Computed values

Calculations on C13H20Cl2N2Ru in #9 with r2SCAN+rVV10 yield a shortest Ru–Cl bond length of 2.40 Å.
With r²SCAN, we obtain for Sr3Co(CN)3 in #176 an electron mass m* in the basal (ab) plane of 0.82 m0 and a me*[001] of 1.3 m0.